Computed values

monoclinic HfO$_2$, interstitial Si atom ($\mathrm{Si_{i}}$); r²SCAN, against HSE06's band edges; defect's donor level, below the conduction-band bottom: 1.13 eV; defect's deepest level, from the nearer band edge: 2.50 eV
Ca$_2$ZrO$_4$ [Pbam], interstitial Co atom ($\mathrm{Co_{i}}$); r²SCAN, against HSE06's band edges; defect's donor level, below the conduction-band bottom: 1.59 eV; defect's acceptor level, above the valence-band top: 4.63 eV; defect's deepest level, from the nearer band edge: 2.57 eV
zinc-blende CdS [F-43m], interstitial Li; a hydrogen-like model (on r²SCAN's band mass) (remark: a hydrogen-like estimate); defect's donor level, below the conduction-band bottom: 0.03 eV; defect's deepest level, from the nearer band edge: 0.03 eV
Ba$_3$TaAs$_3$O [Pnma], Fe replacing Ta ($\mathrm{Fe_{Ta}}$); r²SCAN+rVV10, against HSE06's band edges; defect's donor level, below the conduction-band bottom: 1.58 eV; defect's acceptor level, above the valence-band top: 0.59 eV; defect's deepest level, from the nearer band edge: 0.67 eV
Mg2ZnO3 [P-3m1], interstitial O; r²SCAN, against HSE06's band edges; defect's donor level, below the conduction-band bottom: 4.01 eV; defect's acceptor level, above the valence-band top: 3.97 eV; defect's deepest level, from the nearer band edge: 1.00 eV
24R-SiC [R3m], Co replacing Si ($\mathrm{Co_{Si}}$); r²SCAN, against HSE06's band edges; defect's donor level, below the conduction-band bottom: 1.24 eV; defect's acceptor level, above the valence-band top: 1.81 eV; defect's deepest level, from the nearer band edge: 1.24 eV; defect's classical barrier to capture: 1.07 eV
Ba$_2$Bi$_2$O$_5$ [P2$_1$/c], Ca replacing Bi ($\mathrm{Ca_{Bi}}$); r²SCAN, against HSE06's band edges; defect's donor level, below the conduction-band bottom: 2.16 eV; defect's acceptor level, above the valence-band top: 0.77 eV; defect's deepest level, from the nearer band edge: 0.77 eV
Sc$_{11}$Nb$_3$O$_{24}$ [P1], Sn replacing Sc ($\mathrm{Sn_{Sc}}$); r²SCAN, against HSE06's band edges; defect's donor level, below the conduction-band bottom: 0.88 eV; defect's deepest level, from the nearer band edge: 0.88 eV
In$_3$AlO$_6$ [R$\bar{3}$], interstitial S atom ($\mathrm{S_{i}}$); r²SCAN, against HSE06's band edges; defect's donor level, below the conduction-band bottom: 1.34 eV; defect's deepest level, from the nearer band edge: 1.61 eV
Sr$_2$HfO$_4$ [P4$_2$/ncm], In replacing Sr ($\mathrm{In_{Sr}}$); r²SCAN, against HSE06's band edges; defect's donor level, below the conduction-band bottom: 2.15 eV; defect's acceptor level, above the valence-band top: 3.27 eV; defect's deepest level, from the nearer band edge: 2.15 eV; peak of the defect's emission: 1.73 eV; defect's classical barrier to capture: 0.50 eV
rhombohedral BiAlO3 [R3c], interstitial Ni; r²SCAN, against HSE06's band edges; defect's donor level, below the conduction-band bottom: 0.04 eV; defect's deepest level, from the nearer band edge: 1.47 eV
beta-Si3N4 [P63/m], interstitial C; r²SCAN, against HSE06's band edges; defect's donor level, below the conduction-band bottom: 3.47 eV